Q: What does r²SCAN+D3(BJ) give for SbAsTe₃ (C2/m)?
A: The average distance from the Sb site to its 6 nearest neighbors is 3.035 Å.